compound & case & theory & remark & EB(Rh 3d5/2) (EF = 0, calibrated to one experimental line) [eV] & ΔBE(Rh 3d5/2) vs. the substrate peak [eV] \\
\hline
pristine Rh(111) & surface Rh atom (bonded to 9 Rh, and to 2 C of the adsorbate; 0.2 Å above the adsorbate-free surface's top heavy atom) beside intact adsorbed CpH, at a coverage of 1.01/nm² & RPBE ΔSCF on r2SCAN+rVV10 geometries & its lab check passed, but had no case like this & 307.17 & -0.05 \\